DFT results

monoclinic W2Sr2N5 (space group No. 12)
functional: hybrid DFT (HSE06)
largest atom-resolved magnetic moment: 0.13 Bohr magnetons
saturation magnetic polarisation Js: 0.00 T